CaHgBr2 (R-3m); MVS; harmonic mean of the directional hole effective masses: 1.120 m₀